According to optB88-vdW, a 2D form of monoclinic TiPtSe2Te2 in Pm, No. 6 (2 layers) has a density of states within about 0.2 eV of the Fermi level of 0.247 states/eV per atom. At the SevenNet-l3i5 (machine-learned potential) level, a (010)-oriented surface of orthorhombic AuCuSn8 in C222, No. 21 (18.3 Å film) shows a surface energy of 0.21 J/m2.